Simulation summary

crystal & symmetry & case & method & remark & result \\
\hline
hexagonal YAuGe & #186 & (11-20)-oriented surface, 9.0 Å thick film & SCAN & doubtful: it includes the strain energy of another functional's geometry & surface energy 1.53 J m-2 \\
rhombohedral Hf3SSe5 & #146 & - & DFT (LDA) & doubtful: it includes the strain energy of another functional's geometry & enthalpy of formation -1.38 eV/atom \\